Calculated properties

## BiPtSe (space group P213), (100) surface
r²SCAN+rVV10 results
surface energy: 0.66 J/m2

## Mo1 W1 Zr1(101) (space group Imma)
r²SCAN results
surface energy: 3.00 J/m2

## HoPt (space group Pnma), (210) surface
r²SCAN results
surface energy: 1.18 J/m2

## Ga7 Te10(022̄1) (space group R32)
r²SCAN+rVV10 results
surface energy: 0.43 J/m2

## Rb3NaTe2 (space group Ibam), (141) surface
r²SCAN results
remark: perhaps lowered by a distortion
surface energy: 0.23 J/m2

## Pd1 Sc1 Sn1(101̄1) (space group P6̄2c)
r²SCAN results
surface energy: 1.23 J/m2

## F7 Rb2 Te1(001) (space group C2/c)
r²SCAN results
remark: perhaps lowered by a distortion
surface energy: 0.16 J/m2

## In5 Ni2 Sc4(201̄) (space group P2/m), without spin polarization
r²SCAN results
surface energy: 1.19 J/m2

## Ag3 In1 Zn1(010) (space group P2₁/m)
r²SCAN results
surface energy: 0.79 J/m2

## SrCaZn (space group Pnma), (201) surface
r²SCAN results
surface energy: 0.50 J/m2

## Ag2 Cd1 S4 Si1(101) (space group Pc)
r²SCAN results
surface energy: 0.41 J/m2

## FeCo6Al5 (space group Cmmm), (010) surface
r²SCAN results
surface energy: 2.12 J/m2

## Ge2 Li6 Zn1(001) (space group C2/m)
r²SCAN results
surface energy: 0.43 J/m2

## Hg1 Mg3 O4(010) (space group Pmn2₁)
r²SCAN results
surface energy: 1.03 J/m2

## Be2 Tl1 Zr2(301) (space group P4/mbm)
r²SCAN results
surface energy: 1.96 J/m2

## hexagonal ZnSe(112̄0)
r²SCAN results
surface energy: 0.37 J/m2
measured: ZnSe (F-43m): surface energy 0.6 J/m² ((110) face, fracture energy, fracture experiments)

## Al1 Er1 Fe2(001) (space group Pmma)
r²SCAN results
surface energy: 1.17 J/m2

## zircon-type LuVO4 (space group I41/amd), (100) surface
r²SCAN+rVV10 results
surface energy: 0.84 J/m2

## Al1 La3 S6(021) (space group Cmc2₁)
r²SCAN+rVV10 results
surface energy: 0.75 J/m2

## orthorhombic perovskite BaTiO₃(010)
r²SCAN results
surface energy: 1.14 J/m2

## Cd2 Mg1 Se4 Zn1(114) (space group I4̄)
r²SCAN+rVV10 results
surface energy: 0.70 J/m2

## Cd1 Mg1 S1 Se1(101̄0) (space group P3m1)
r²SCAN+rVV10 results
surface energy: 0.54 J/m2

## Mn3 O6 W1(112̄0) (space group R3̄)
r²SCAN results
remark: may be polar
surface energy: 1.06 J/m2

## Ge1 Se1 Te1(101̄) (space group P2₁/m)
r²SCAN+rVV10 results
surface energy: 0.21 J/m2

## antiperovskite Sc₃InC(100)
r²SCAN results
surface energy: 1.58 J/m2

## Se2 Te1(310) (space group C2)
r²SCAN+rVV10 results
surface energy: 0.26 J/m2

## Mn4Al11 (space group P-1), (011) surface
r²SCAN results
surface energy: 1.47 J/m2

## Ir3 Ti5(103) (space group P4/mmm)
r²SCAN results
surface energy: 2.25 J/m2

## SrMg(CO3)2 (space group R-3), (10-17) surface
r²SCAN results
surface energy: 0.64 J/m2

## Gd3 O6 Sc1(221) (space group Cmc2₁)
r²SCAN results
surface energy: 1.14 J/m2

## Ag1 Al2 Cu1 Se4(105) (space group I4̄2m)
r²SCAN results
surface energy: 0.44 J/m2

## Au1 Te4 Y5(100) (space group I4/m)
r²SCAN results
surface energy: 0.72 J/m2